Calculated properties

According to r2SCAN, GaN in the flat-layer P6_3/mmc-type hexagonal structure (planarity imposed), 16.7% of cation sites occupied by B (wz (0001) in-plane lattice, ε$_{∥}$ = +3%, 1 SQS, Ga$_{40}$B$_{8}$N$_{48}$) (remark: the same calculation in HSE06 missed its lab check) has a computed band gap (counting any defect levels) of 1.68 eV. According to transition-state theory on HSE06-D3(BJ)//r2SCAN+rVV10, the reaction O-H* + RuO4 → O-RuO3(OH)* at a full inhibitor layer of trimethoxy(phenyl)silane (bound by SiPh(OMe)3 + H* → SiC8H11O2* + CH4O; 2.1 per nm²) on amorphous SiO$_{2}$ with 4.1 OH per 100 Å² of surface (surface cell area 1.45 nm², p = 10 Pa) (remark: not checked against measurements; its electronic state is in doubt; one patch of a glass that a learned potential made; the product can fall back, so it assumes a further step that takes 1 s; the slab has a lower form; with estimated vibrations) has a log10 of the net rate per site in s⁻¹, ignoring competing reactions (150 °C) of -23.8, a log10 of the net rate per site in s⁻¹, ignoring competing reactions (250 °C) of -21.5 and a log10 of the net rate per site in s⁻¹, ignoring competing reactions (350 °C) of -20.0. At the r2SCAN+rVV10//rev-vdW-DF2 level, SiH$_{3}$Cl on Si-terminated Mo$_{5}$Si$_{3}$(110) (remark: the same calculation in rev-vdW-DF2 missed its lab check on binding energies) shows a harmonic free energy of adsorption at 10 Pa (200 °C) of -0.24 eV, a harmonic free energy of adsorption at 10 Pa (300 °C) of 0.01 eV and a harmonic free energy of adsorption at 10 Pa (400 °C) of 0.25 eV. According to RPBE//rev-vdW-DF2, Ir(CO)$_{2}$* → Ir(CO)* + CO* on Al/Ir-terminated IrAl(110) (remark: an earlier saddle may be higher) has an activation barrier from the adsorbed reactant of 0.74 eV. At the ωB97M-V//ωB97X-D3(BJ) level, the gas-phase oxidative addition Mo(CH2CHCH2)Cp(CO) + NH3 → MoH(CH2CHCH2)(NH2)Cp(CO) (remark: this method missed its lab check on activation energies) shows an activation enthalpy at 298 K (from separated reactants, singlet path) of 38.6 kJ/mol. According to HISS, a complex of one oxygen vacancy and 2 additional fluorine atoms near the boundary between an amorphous Al$_{2}$O$_{3}$ film and bixbyite-phase In$_{2}$O$_{3}$(001) (depth in a-Al$_{2}$O$_{3}$ = 0.1 Å, relative to interface 1) (remark: one site in one model; a nearby site is lower; a lower state of another sort isn't counted; a lower structure may be missing; not checked against measurements) has a passivation reaction energy (negative if exothermic) exchanging atoms with F2 molecules (Fermi level at mid-gap of bixbyite In2O3) of -5.62 eV and a passivation reaction energy (negative if exothermic) from 2 HF, releasing H2 (Fermi level at mid-gap of bixbyite In2O3) of 0.46 eV. At the scalar-relativistic CCSD(T) level, an isolated neutral Kr–Pd atom pair (energies in the center-of-mass system, collision at zero impact parameter, lowest state found) (remark: not checked against measurements) shows a distance of closest approach (at 1000 eV) of 0.658 Å and a distance of closest approach (at 3000 eV) of 0.468 Å. At the rev-vdW-DF2 level, an adlayer of iPr-amd on Co/Si-terminated CoSi2(110) (1.62 nm² cell, iPr-amd: N,N'-diisopropylacetamidinate) (remark: a forced packing, past saturation) shows a work function (2.5 per nm²) of 2.79 eV and a mean Bader charge per adsorbate (2.5 per nm²) of -0.77 e. At the RPBE//rev-vdW-DF2 level, Al(C$_{2}$H$_{5}$)$_{3}$ on the Al/Ni-terminated (110) surface of NiAl at an initial CO coverage of 6.4 nm⁻² (periodic surface cell of 0.94 square nanometres) (remark: the same calculation in rev-vdW-DF2 missed its lab check on clean surfaces; it binds differently on the clean surface) shows a change in adsorption energy from the clean surface (positive if weaker) of 0.49 eV. At the HSE06-D3(BJ)//r2SCAN+rVV10 level, the etch step (*Si)2(*SiF)SiF + HF(g) → (*Si)2SiF2 + *SiHF (HF breaking the Si-Si dimer bond; biaxially strained by -2%) on F/Si(100)-(2×1) with F-Si-Si-F dimers (lateral cell size: 1.14 nm²) (remark: not checked against measurements) shows an adsorption energy before reaction (negative if bound) of -0.31 eV and a reaction energy (from the separated reactants to the product) of -1.30 eV. According to detailed balance with unit sticking on r2SCAN+rVV10//rev-vdW-DF2, adsorbed HF on Ru(0001) (remark: the same calculation in rev-vdW-DF2 missed its lab check on binding energies) has a log10 of the desorption rate constant in s⁻¹ (200 °C) of 10.7, a log10 of the desorption rate constant in s⁻¹ (300 °C) of 11.2 and a log10 of the desorption rate constant in s⁻¹ (400 °C) of 11.5. At the HSE06 on r2SCAN geometries level, an In atom (bonded to 6 O; 2.85 Å from the defect) at interstitial H (charge +1; as a hydroxyl; nearest metals Ga at 2.3 Å, In at 2.5 Å, In at 2.8 Å, In at 3.1 Å and Zn at 3.2 Å) in a-InGaZnO$_{4}$ obtained at a quenching rate of 3 K ps⁻¹ (remark: such values missed their lab check, which had only other elements; a learned potential made the glass) shows a quadrupole coupling C_Q of ¹¹⁵In of 194 MHz.